When Cs2NpO4 (space group I4/mmm) is calculated with r2SCAN+U, the principal EFG component V_zz at the Cs site is 0.52 ×10²¹ V/m², the Cs quadrupolar asymmetry parameter η_Q is 0.00, the absolute value of the nuclear quadrupole coupling constant of cesium is 0.043 MHz and the Cs NQR frequency ν_NQR (highest line) is 0.009 MHz. We ran r²SCAN on C3Co3Mn4Y2 (space group C2/c) and found that its principal EFG component V_zz at the Y site is 5.62 ×10²¹ V/m² and its Y quadrupolar asymmetry parameter η_Q is 0.51. When Cu5Ga2Zn (space group I4/mmm) is calculated with r²SCAN, the principal EFG component V_zz at the Zn site is -1.10 ×10²¹ V/m², the Zn quadrupolar asymmetry parameter η_Q is 0.00, the absolute value of the nuclear quadrupole coupling constant of zinc is 3.23 MHz, the Zn NQR frequency ν_NQR (highest line) is 0.970 MHz, the principal EFG component V_zz at the Ga site is -1.41 ×10²¹ V/m² and the Ga quadrupolar asymmetry parameter η_Q is 0.85. We ran r2SCAN+rVV10 on NpRb3S8Tb3 (space group R-3m) and found that its principal EFG component V_zz at the Rb site is -6.11 ×10²¹ V/m², its Rb quadrupolar asymmetry parameter η_Q is 0.47, its absolute value of the nuclear quadrupole coupling constant of rubidium is 19.7 MHz and its Rb NQR frequency ν_NQR (highest line) is 10.2 MHz. We ran r²SCAN on C14 Laves phase ScTc2 (space group P63/mmc) and found that its principal EFG component V_zz at the Sc site is 0.16 ×10²¹ V/m², its Sc quadrupolar asymmetry parameter η_Q is 0.00, its absolute value of the nuclear quadrupole coupling constant of scandium is 0.845 MHz and its Sc NQR frequency ν_NQR (highest line) is 0.181 MHz. When alpha-Cs3Sb2Cl9 (space group P-3m1) is calculated with r2SCAN+rVV10, the principal EFG component V_zz at the Sb site is -5.43 ×10²¹ V/m², the Sb quadrupolar asymmetry parameter η_Q is 0.00, the absolute value of the nuclear quadrupole coupling constant of antimony is 71.3 MHz and the Sb NQR frequency ν_NQR (highest line) is 21.4 MHz. We ran r2SCAN+rVV10 on KNa2RbTe2 (space group P4mm) and found that its principal EFG component V_zz at the Rb site is 1.59 ×10²¹ V/m², its Rb quadrupolar asymmetry parameter η_Q is 0.00, its absolute value of the nuclear quadrupole coupling constant of rubidium is 5.14 MHz, its Rb NQR frequency ν_NQR (highest line) is 2.57 MHz, its principal EFG component V_zz at the K site is 0.46 ×10²¹ V/m² and its K quadrupolar asymmetry parameter η_Q is 0.00. When Er2NiSn6 (space group Cmmm) is calculated with r²SCAN, the principal EFG component V_zz at the Ni site is -2.31 ×10²¹ V/m², the Ni quadrupolar asymmetry parameter η_Q is 0.03, the absolute value of the nuclear quadrupole coupling constant of nickel is 9.04 MHz and the Ni NQR frequency ν_NQR (highest line) is 4.52 MHz. We ran r²SCAN on Ca3Pd2Ag (space group Cmmm) and found that its principal EFG component V_zz at the Pd site is 1.26 ×10²¹ V/m², its Pd quadrupolar asymmetry parameter η_Q is 0.54, its absolute value of the nuclear quadrupole coupling constant of palladium is 20.0 MHz, its Pd NQR frequency ν_NQR (highest line) is 5.71 MHz, its principal EFG component V_zz at the Ag site is 0.87 ×10²¹ V/m² and its Ag quadrupolar asymmetry parameter η_Q is 0.35. When C19H13BrO (space group P-1) is calculated with r2SCAN+rVV10, the principal EFG component V_zz at the O site is -17.4 ×10²¹ V/m², the O quadrupolar asymmetry parameter η_Q is 0.16, the absolute value of the nuclear quadrupole coupling constant of oxygen is 10.8 MHz, the O NQR frequency ν_NQR (highest line) is 3.21 MHz, the principal EFG component V_zz at the Br site is 73.1 ×10²¹ V/m² and the Br quadrupolar asymmetry parameter η_Q is 0.11. When Ruddlesden-Popper Sr2TiO4 (space group I4/mmm) is calculated with r²SCAN, the principal EFG component V_zz at the Sr site is -3.94 ×10²¹ V/m², the Sr quadrupolar asymmetry parameter η_Q is 0.00, the absolute value of the nuclear quadrupole coupling constant of strontium is 29.1 MHz, the Sr NQR frequency ν_NQR (highest line) is 4.85 MHz, the principal EFG component V_zz at the Ti site is -0.41 ×10²¹ V/m² and the Ti quadrupolar asymmetry parameter η_Q is 0.00. We ran r²SCAN on AlGaLaPt2 (space group P4/nmm) and found that its principal EFG component V_zz at the La site is 4.80 ×10²¹ V/m², its La quadrupolar asymmetry parameter η_Q is 0.00, its absolute value of the nuclear quadrupole coupling constant of lanthanum is 23.9 MHz, its La NQR frequency ν_NQR (highest line) is 5.12 MHz, its principal EFG component V_zz at the Ga site is -3.24 ×10²¹ V/m² and its Ga quadrupolar asymmetry parameter η_Q is 0.00. We ran r2SCAN+rVV10 on Ba4GeS8Si (space group Pmc21) and found that its principal EFG component V_zz at the Ge site is 2.43 ×10²¹ V/m², its Ge quadrupolar asymmetry parameter η_Q is 0.08, its absolute value of the nuclear quadrupole coupling constant of germanium is 11.5 MHz, its Ge NQR frequency ν_NQR (highest line) is 1.92 MHz, its principal EFG component V_zz at the Si site is 0.30 ×10²¹ V/m² and its Si quadrupolar asymmetry parameter η_Q is 0.87. When BiSb7Te12 (space group C2/m) is calculated with r2SCAN+rVV10, the principal EFG component V_zz at the Bi site is 5.31 ×10²¹ V/m², the Bi quadrupolar asymmetry parameter η_Q is 0.15, the absolute value of the nuclear quadrupole coupling constant of bismuth is 54.2 MHz and the Bi NQR frequency ν_NQR (highest line) is 9.02 MHz. We ran r²SCAN on Ni6TaZr (space group P-6m2) and found that its principal EFG component V_zz at the Zr site is -5.11 ×10²¹ V/m², its Zr quadrupolar asymmetry parameter η_Q is 0.00, its absolute value of the nuclear quadrupole coupling constant of zirconium is 21.8 MHz, its Zr NQR frequency ν_NQR (highest line) is 6.53 MHz, its principal EFG component V_zz at the Ta site is -12.5 ×10²¹ V/m² and its Ta quadrupolar asymmetry parameter η_Q is 0.00. When Co2Sn2Y (space group P21/m) is calculated with r²SCAN, the principal EFG component V_zz at the Y site is 3.20 ×10²¹ V/m² and the Y quadrupolar asymmetry parameter η_Q is 0.49.